Calculated properties

Formula; System; Method; Remark; Core-level C 1s binding energy (from the vacuum level of the adsorbate-free surface, calibrated to one measured line) [eV]
α-cristobalite SiO2(101) surface with 4.9 single silanol groups per nm²; "C atom (in C8H21HfO4; bonded to 2 H, O and C; C-O 1.45 Å, C-C 1.51 Å) of reacted Hf(OEt)4 (turned into C8H21HfO4 (with H from the slab, on O)), adsorbed at an areal density of 0.61/nm²"; PBEsol ΔSCF on r2SCAN+rVV10 geometries; "its lab check passed, but had no case like this; other products may be lower"; 292.06